Computed values

Within PBE, Rb5Cl4I (space group P4/mmm) (on the lattice of Cs5Cl4I) (remark: without LO-TO splitting) is found to have a highest zone-center phonon frequency of 133 cm⁻¹.
Within PET-OMat-S (machine-learned potential), LuAuGe (space group P6$_{3}$mc) (uniaxial strain ∥ [11$\bar{2}$0]: +1.5%) is found to have an energy relative to the unstrained cell of 1.380 meV/atom and a uniaxial stress, positive in tension of 1.463 GPa.
Within revPBE, TiSiC$_{2}$ (space group P3m1) ((11$\bar{2}$0) in-plane biaxial strain of -1.5%) is found to have a computed smallest direct gap of 0.745 eV.
Within LDA, ScInP2 (space group P4/mmm) is found to have a volume of 19 Å³ per atom.
Within r2SCAN, Ni$_{3}$Au$_{3}$Sn$_{2}$ (space group R$\bar{3}$m) ((11$\bar{2}$0) in-plane biaxial strain of -0.75%) is found to have a density of states within about 0.2 eV of the Fermi level of 0.429 states/eV per atom, an energy relative to the unstrained cell of 0.339 meV/atom and a mean in-plane stress, positive in tension of -0.602 GPa.
Within PBEsol, TiIn$_{3}$N$_{4}$ (space group Pm$\bar{3}$m) (remark: doubtful: it includes the strain energy of another functional's geometry) is found to have a formation energy of -0.3 eV per atom.
NaFeMnO4 (space group Imma) (-1.5% uniaxial strain along [001]) was studied in PBE, where its lattice constant a equals 5.961 Å, its lattice constant b equals 6.164 Å, its lattice constant c equals 8.647 Å, its density equals 4.134 g/cm³, its mean distance to the nearest neighbour equals 1.975 Å and its shortest distance from Na to its first shell of neighbours equals 2.146 Å.
Sb$_{4}$As$_{3}$I$_{3}$ (space group Cm) was studied in r2SCAN, where its density of states within about 0.2 eV of the Fermi level equals 0.118 states/eV per atom.
CaGeSi (space group R3m) was studied in PBEsol, where its formation energy equals -0.5 eV per atom.
α-Hg$_{3}$S$_{2}$Cl$_{2}$ (at p = 2 GPa) was studied in PBE+D3(BJ), where its lowest optical phonon at the zone centre (negative if imaginary) equals 35.31 cm⁻¹.
Mn$_{5}$Au$_{4}$Si$_{6}$ (space group Immm) was studied in PBE, where its largest spin moment on one atom equals 2.850 μB.
Within PBE+D3(BJ), WSTe (space group P-3m1) is found to have a volume of 21 Å³ per atom.
YW$_{2}$Fe$_{10}$ (space group Immm) was studied in PBE, where its volume equals 13 Å³ per atom.
CuGaSe$_{2}$ (copper gallium diselenide) (space group Pmn2$_{1}$) ((100) in-plane biaxial strain of +1%) was studied in LDA, where its lattice constant a equals 3.907 Å, its lattice constant b equals 7.876 Å, its lattice constant c equals 5.565 Å, its density equals 5.648 g/cm³, its mean distance to the nearest neighbour equals 2.359 Å and its shortest distance from Ga to its first shell of neighbours equals 2.348 Å. Measurements on unstrained CuGaSe2 (chalcopyrite, I-42d) find a density of 5.56 g/cm³.
SnPtS$_{2}$Se$_{2}$ (space group P3m1) was studied in PBE+D3(BJ), where its volume equals 22 Å³ per atom.
Within PBEsol, TaNbO$_{5}$ (space group Pmm2) ((001) in-plane biaxial strain of +1%) is found to have a mean electron effective mass of 0.55 electron masses.
Within PBE, LuB$_{6}$ (lutetium hexaboride) (space group Pm$\bar{3}$m) is found to have a density of states within about 0.2 eV of the Fermi level of 0.118 states/eV per atom, a shear modulus (Hill average) of 58.01 GPa, a Young's modulus (Hill average) of 156.4 GPa, an elastic constant C11 of 440.7 GPa, an elastic constant C12 of 37.14 GPa and an elastic constant C44 of 16.18 GPa.
Within PBE, Hf$_{2}$CoNi$_{3}$Si$_{4}$ (space group C222) is found to have a longest distance from Ni to its first shell of neighbours of 2.270 Å.
Al$_{2}$B$_{2}$N$_{3}$Sb (space group R3m) was studied in PBE+D3(BJ), where its density of states within about 0.2 eV of the Fermi level equals 0.106 states/eV per atom.
ordered PbHf$_{0.5}$Ti$_{0.5}$O$_{3}$ (space group I4mm) was studied in r2SCAN (remark: doubtful), where its mean electron effective mass equals 0.96 electron masses.
PtCdPb (space group P-42m) was studied in PBE, where its computed band gap equals 0.0 eV.
Within Stillinger-Weber (force field), an isolated sheet of WS$_{2}$ (tungsten disulfide) (+2% equibiaxial in-plane strain) is found to have an energy relative to the unstrained cell of 10.50 meV/atom and a mean in-plane stress, positive in tension of 2.847 N/m.
Within MACE-MPA-0 (machine-learned potential), ordered CsBr$_{0.5}$I$_{0.5}$ (space group P4/mmm) ((001) in-plane biaxial strain of -1.5%) is found to have a volume of 45 Å³ per atom.
Within revTPSS, ordered W$_{0.5}$Mo$_{0.5}$Pt (space group Pm) is found to have a density of states within about 0.2 eV of the Fermi level of 0.751 states/eV per atom.
Within rev-vdW-DF2, TaMoSSe$_{3}$ (space group P3m1) is found to have a density of 7.339 g/cm³, a mean distance to the nearest neighbour of 2.532 Å, a lattice constant a of 3.342 Å, a lattice constant c of 12.77 Å and a mean distance from the Ta site to its 6 nearest neighbours of 2.585 Å.
CaPbHf$_{2}$O$_{6}$ (space group P4/mmm) (in the CaPbTi$_{2}$O$_{6}$ lattice) was studied in PBE (remark: doubtful), where its hole mass (harmonic mean over directions) equals 1.752 m_e.
Within PBE, LaAs (space group P63/mmc) (started as NiAs type) is found to have a density of 5.790 g/cm³, a mean distance to the nearest neighbour of 3.134 Å, a lattice constant a of 4.317 Å, a lattice constant c of 7.597 Å and a shortest distance from La to another atom of 3.134 Å.
Within r2SCAN, YSc$_{2}$Al$_{3}$N$_{6}$ (space group C2/m) is found to have a hole mass (harmonic mean over directions) of 0.466 m_e.
Within PBEsol, Cd6As3Sb (space group R-3m) is found to have a density of states within about 0.2 eV of the Fermi level of 0.261 states/eV per atom.
Within PBEsol, FeCoNi$_{2}$ (space group Pmmm) is found to have a density of states within about 0.2 eV of the Fermi level of 0.870 states/eV per atom, a mean Fermi velocity of 2.873 10⁵ m/s, a spin polarisation near the Fermi level of -63.64 %, a largest spin moment on one atom of 2.614 μB, a Drude plasma energy (mean over directions) of 6.035 eV and a resistivity times mean free path, ρλ (mean over directions) of 7.430 10⁻¹⁶ Ω m².
Within r2SCAN, TiRuTe (space group F-43m) (+1.5% biaxial strain in the (111) plane) is found to have a mean electron effective mass of 0.66 electron masses.
BaSr$_{2}$Nb$_{3}$O$_{9}$ (space group P4/mmm) was studied in PET-OMat-S (machine-learned potential), where its volume equals 14 Å³ per atom.